Computed values

With PBEsol, we obtain for the band of the N-H stretch of hydrogen-bonded NH bonded to C and Si (one mode per cell) at the reacting site before the step O-SiH2(NHtBu)* + H2O → O-SiH2(OH)* + tBuNH2 (earlier: SiH2(NHtBu)2 binds at O-H and loses NHtBu as tBuNH2) on amorphous InGaZnO$_{4}$ with 6.9 OH/nm² (1.2 nm² cell) (remark: such values missed their lab check in r2SCAN+rVV10; one small patch, and a learned potential made the glass) a harmonic vibrational wavenumber ν̃ of 3221 cm^-1.
Calculations on the first saddle point along the reaction coordinate for Ta–O cleavage by HF$_{2}$⁻ in water (Ta$_{2}$O$_{5}$ modeled as a TaO(OH)$_{2}$-OTaO(OH)$_{2}$ cluster) (3 further explicit waters, etchant at 1 mol/L, a path on which the metal first binds the new group; at this point: Ta-F forms and H transfer) with ωB97M-V/SMD//B3LYP-D4 yield a WBI(Ta–O_leaving) of 0.50, an intrinsic atomic orbital partial charge on the central tantalum atom of 1.95 e and a partial charge on the leaving oxygen from intrinsic atomic orbital analysis of -0.80 e.
With HSE06, we obtain for interstitial Ir in α-Al2O3 in R-3c (charge +2, spin 1/2, about Ci symmetry, nucleus: O with 4 Al at 1.85 to 1.99 Å, 4.68 Å from the atom with the most spin, mean of 2 alike) an isotropic ¹⁷O HFCC of -5.10 MHz, an axial component of the ¹⁷O hyperfine tensor, (A∥ − A$_{iso}$)/2 of -0.90 MHz, a ¹⁷O quadrupolar coupling constant C$_{Q}$ of 2.29 MHz, an asymmetry parameter η of 0.66, an atomic spin population (Voronoi partitioning) of 0.005 electrons and a s-orbital spin population in the atom's PAW sphere of 0.001 electrons.
With harmonic transition-state theory on optB88-vdW//rev-vdW-DF2, we obtain for Al(N,N'-diisopropylacetamidinate)(C$_{2}$H$_{5}$)* → Al(C$_{2}$H$_{5}$)* + N,N'-diisopropylacetamidinate* on Al-terminated NiAl(100) (iPr-amd: N,N'-diisopropylacetamidinate) (remark: the same calculation in rev-vdW-DF2 missed its lab check on barriers; DFT didn't follow the whole path) a base-10 logarithm of the forward reaction rate constant in s⁻¹ at 200 °C of 3.4, a base-10 logarithm of the forward reaction rate constant in s⁻¹ at 300 °C of 5.1, a base-10 logarithm of the forward reaction rate constant in s⁻¹ at 400 °C of 6.4 and a log10 k$_{b}$ (s⁻¹ per site, unit coverages) at 300 °C of -0.2.
With HSE06 ΔSCF on r2SCAN+rVV10 geometries, we obtain for a surface O atom (bonded to 2 Zr, and to Zn of the adsorbate; 0.1 Å above the adsorbate-free surface's top heavy atom; one of 2 alike) beside the adsorbed product of the step ZnEt* → Zn* + Et* (earlier: ZnEt2 dissociates at its bond to Et) on clean ($\bar{1}$11)-oriented monoclinic ZrO$_{2}$ surface (coverage 0.75 per nm²) (remark: its lab check passed, but had no case like this; the product may have lower forms) an E$_{B}$(O 1s) (adsorbate-free surface E$_{vac}$ = 0, calibrated to one experimental line) of 534.93 eV and an O 1s core-level shift with respect to the substrate line of -0.24 eV.
With r2SCAN with semicore states, we obtain for a Zn atom (bonded to 4 O at 1.89 to 2.02 Å) (the lower in coupling of 2 such) in a-In–Ga–Zn–O with cation ratio In:Ga:Zn = 2:3:1 (defect-free, quenched sample 6) (remark: such values missed their lab check; a learned potential made the glass; the sign means little, as η is near 1) an electric quadrupole interaction constant C_Q(⁶⁷Zn) of 15.2 MHz.
With HSE06, we obtain for a complex of an As-for-N substitution and a Cd-for-Ga substitution in wurtzite gallium nitride in P6$_{3}$mc (charge 0, spin 1/2, about Cs symmetry, nucleus: Ga with 3 N at 1.92 to 1.94 Å and 1 As at 2.28 Å, 2.28 Å from the atom with the most spin) a ⁶⁹Ga nuclear quadrupole coupling eQV_zz/h of 17.8 MHz, an asymmetry parameter η of 0.42, an atomic spin population (Voronoi partitioning) of 0.008 electrons, a s-orbital spin population in the atom's PAW sphere of -0.002 electrons, a local p-channel spin population (PAW-sphere projection) of -0.002 electrons and an integrated d spin density inside the atomic PAW sphere of 0.005 electrons.
Calculations on a complex of a Sc-for-Si substitution and a Sc-for-Si substitution in 4H-silicon carbide in P6$_{3}$mc (4H polytype, charge -1, spin 1/2, on the quasi-cubic site of Si and the quasi-cubic site of Si, about C1 symmetry, nucleus: C with 4 Si at 1.87 to 1.90 Å, 2.92 Å from the atom with the most spin) with DD-PBE0 on HSE06 geometries yield a ¹³C isotropic hyperfine parameter a$_{iso}$ of 9.82 MHz, an axial component b of the carbon-13 hyperfine tensor (A∥ = a + 2b) of 2.99 MHz and an atomic spin population (Voronoi partitioning) of 0.025 electrons.
Calculations on Zn(C$_{2}$H$_{5}$)F* → ZnF* + C$_{2}$H$_{5}$* on Pt(111) with rev-vdW-DF2 (remark: the saddle is mainly another motion than the bond's breaking) yield a d(Zn–C) at the transition state for the bond being cleaved of 2.03 angstrom, an absolute value of the transition-state imaginary frequency, frozen slab of 69 cm^-1, a q$_{Bader}$(ads) at the TS of 0.11 e and a ZPE correction to E$_{a}$,fwd of -0.02 eV.
Calculations on the reaction Sn-O + H2O → Sn-OH + H-O of one molecule with one Sn-O bond in ZnSnO$_{3}$ in the amorphous state (at one 2.15 Å bond picked for a low transition state, with the attacked Sn bonded to 6 O, and the leaving O to 2 Sn and 1 Zn at angles of 102° and 103° to the bond, in the product) with r2SCAN+rVV10 (remark: a learned potential made the glass; other bonds change too; the attacked bond doesn't fully break) yield a q$_{Bader}$(attacked Sn) of 2.53 e, a leaving O Bader charge of -1.31 e, a QTAIM charge of the molecule's O atom of -1.29 e and a partial charge (Bader) on the transferred H of 0.65 e.
With PBEsol ΔSCF on r2SCAN+rVV10 geometries, we obtain for a C atom (in C5H5; bonded to H and 2 C, and to Ti of the surface; one of 2 alike) of reacted NiCp2 (split into C5H5Ni (on N) and C5H5 (on Ti)) on clean TiN(100) slab (coverage 0.86 per nm²) (remark: its lab check passed, but had no case like this; other products may be lower) a C 1s core-level binding energy relative to E$_{F}$ (calibrated against one experimental peak) of 284.09 eV.
Calculations on a complex of a Sc-for-Hf substitution and a Cu interstitial defect in monoclinic hafnium oxide (charge +2, atom: O with 1 Cu at 1.82 Å, 2 Hf at 2.16 to 2.22 Å and 1 Sc at 2.23 Å, 1.8 Å from the defect) with r2SCAN ΔSCF (remark: such values missed their lab check; less sure, as charge may have moved towards the hole) yield an oxygen 1s core-electron binding energy minus its value at the same site in the defect-free lattice of 1.05 eV, an O 1s core-level binding energy shift relative to the average over O sites in the perfect crystal of 0.81 eV and a final-state term of the O 1s CLS (referenced to the equivalent site in the defect-free bulk) of -0.57 eV.
With r2SCAN, we obtain for the polar Pca2₁ phase of HfO$_{2}$ with 12.5 cat.% Y and 6.25 cat.% Mo (stress-free, one quasi-random Hf26Y4Mo2O64 cell, uniform polarization reversal with the polar and spacer layers swapping roles) (remark: not checked against measurements) an energy offset of the reversed-polarization state from the starting state, without dopant migration of 6.8 meV per formula unit and a spontaneous polarization P$_{s}$ (half the switched charge along c) of 45.2 μC/cm2.
With HSE06 on r2SCAN+rVV10 geometries, we obtain for monoclinic (P21/c) HfO2 with N on 1.56% of the anion sites and F on 1.56% of the anion sites (stress-free, Hf32O62NF cell) (remark: not checked against measurements) a computed band gap (counting any defect levels) of 5.3 eV.
Calculations on (Zn, Ta) co-doped rutile TiO$_{2}$ with 2 Zn and 4 Ta on Ti sites in 12 formula units (lowest arrangement found, stress-free, space group Cmmm, the ideal rutile cell's axes a ≤ b, single domain at 0 K and fixed strain) with LDA (remark: the same calculation in r2SCAN+rVV10 missed its lab check; undoped rutile TiO2 comes out much too soft) yield a lowest principal value of the static dielectric constant κ of 76.3, an intermediate principal component of the diagonalized static dielectric tensor of 93.7 and a static dielectric constant κ along the highest-permittivity principal axis of 123.
Calculations on the reaction Ir(MeCp)(cod)* → Ir(MeCp)* + cod* on Ir(211) precovered with 1.1 (MeCp) per nm² (1.82 nm² cell, cod: 1,5-cyclooctadiene) with rev-vdW-DF2 (remark: this method missed its lab check on clean surfaces' barriers; DFT didn't follow the whole path) yield a transition-state level on the energy profile, with the gas-phase reactant as zero of -2.85 eV.
Calculations on cyclo[CH$_{2}$CH$_{2}$CHCHCHCHCHCH]* + * → cyclo[CH$_{2}$CHCHCHCHCHCHCH]* + H* on Al/Cu-terminated CuAl(001) of the η2 phase, Miller indices referred to axes with b < c < a with harmonic transition-state theory on r2SCAN+rVV10//rev-vdW-DF2 (remark: the same calculation in rev-vdW-DF2 missed its lab check on barriers) yield a base-10 logarithm of the forward reaction rate constant in s⁻¹ at 200 °C of 1.2, a base-10 logarithm of the forward reaction rate constant in s⁻¹ at 300 °C of 3.3, a base-10 logarithm of the forward reaction rate constant in s⁻¹ at 400 °C of 4.8, a log10 k$_{b}$ (s⁻¹ per site, unit coverages) at 300 °C of 6.3 and a log10 of the fraction of gas-phase collisions with the surface that lead to reaction at 300 °C of 0.0.
Calculations on an O atom (bonded to 2 In and 1 Zn; 1.84 Å from the defect) at interstitial H (charge +1; as a hydroxyl; nearest metals Zn at 2.3 Å, Ga at 2.5 Å, Ga at 2.6 Å, In at 2.6 Å and In at 2.9 Å) in a-In–Ga–Zn–O with cation ratio In:Ga:Zn = 2:1:3 with HSE06 on r2SCAN geometries (remark: such values missed their lab check; a learned potential made the glass; the sign means little, as η is near 1) yield an electric quadrupole coupling constant C_Q of the O-17 nucleus of -4.31 MHz.
With r2SCAN ΔSCF, we obtain for an O atom (neighbours Ga at 1.81 Å (which has 4 O), Ga at 1.81 Å (4 O), Zn at 2.07 Å (4 O); 3.29 Å from the defect) at an O vacancy (charge +2; the missing O was bonded to 2 Ga and 1 Zn; nearest metals Ga at 1.6 Å, Ga at 2.0 Å, Zn at 2.0 Å, Zn at 3.0 Å and Zn at 3.4 Å) in amorphous Ga-Zn mixed oxide with a molar Ga-to-Zn ratio of 1:1 (remark: not checked against measurements; a learned potential made the glass; includes a lasting rearrangement of the glass; without the cell's charged background, about 0.2 eV higher per unit of positive charge) an oxygen 1s core-level binding energy minus its mean value in the film without defects of -0.24 eV.
With PBEsol ΔSCF on r2SCAN+rVV10 geometries, we obtain for an O atom (in C4H10GaO; bonded to C and Ga, and to Ga of the surface; accepting an H bond from O) of the adsorbed product of the step O-GaEt2* + N2O → O-GaEt(OEt)* + N2 (earlier: GaEt3 binds at O-H and loses Et as C2H6) on (010) β-Ga$_{2}$O$_{3}$ hydroxylated to 5.8 bridging and 5.8 terminal OH/nm² (coverage 0.73 per nm²) (remark: not checked against measurements; the product may have lower forms) a chemical shift ΔE$_{b}$ of the oxygen 1s binding energy relative to oxygen bonded to nitrogen in N$_{2}$O vapour of -4.89 eV.
With r2SCAN, we obtain for an O atom (bonded to 3 Ga; 2.64 Å from the defect) at an O vacancy with two H 3.9 and 4.1 Å away (charge 0; as two H on metals; the missing O was bonded to 3 Ga; the metals nearest to the vacant site are Ga at 2.1 Å, Ga at 2.1 Å, Ga at 2.8 Å, Ga at 2.9 Å and Ga at 2.9 Å) in amorphous In-Ga mixed oxide with a molar In-to-Ga ratio of 1:5 (remark: not checked against measurements; a learned potential made the glass; includes a lasting rearrangement of the glass; with the core hole its sign may differ) an O 1s binding energy shift without final-state effects, relative to the O average in the defect-free film of -0.16 eV and an initial-state contribution to the O 1s binding energy shift, referenced to the same atom with no defect present of -0.04 eV.
Calculations on the recoil ejection of F from the surface of initially bare cubic TaN(100), then modified (N replaced by 3 F: 5.2 per nm²) (kick along the outward normal to the F atom, which has 2 F-Ta bonds to the surface and is outermost, 0.77 nm² cell at 0 K, one trajectory after a recoil of 6.396 eV) with r2SCAN molecular dynamics (remark: the fragment may still share charge with the slab where its flight was stopped) yield a local magnetic moment in the atomic spheres of the F at 6.85 fs of 0.00 μ_B, a local magnetic moment in the atomic spheres of the F at 14.51 fs of 0.00 μ_B, a local magnetic moment in the atomic spheres of the F at 21.83 fs of 0.00 μ_B, a local magnetic moment in the atomic spheres of the F at 31.92 fs of 0.00 μ_B, a local magnetic moment in the atomic spheres of the F at 43.36 fs of 0.31 μ_B and a local magnetic moment in the atomic spheres of the F at 53.7 fs of 0.38 μ_B.
Calculations on TiO2 in P42/mnm (rutile-type structure, in shear on (010) along [001], other stresses relaxed) with HSE06 on r2SCAN geometries (remark: the same calculation in r2SCAN missed its lab check; in r2SCAN an instability sets in before the peak) yield a τ$_{ideal}$ (est. at r2SCAN γ$_{peak}$) of 30.1 GPa.
Calculations on an ordered monolayer of the alkyne C8H6 (R-C≡CH → RCC* + ½ H2, R = phenyl) on clean Ni(111) (4.81 molecules per nm², 2 per cell) with rev-vdW-DF2 (remark: not checked against measurements) yield a grafting energy per molecule from the vapour onto the ungrafted surface (favourable when negative) of -2.14 eV, a monolayer formation energy per unit area from the uncoated surface and the gas (negative if favourable) of -10.3 eV/nm² and a bare-substrate work function of 5.37 eV.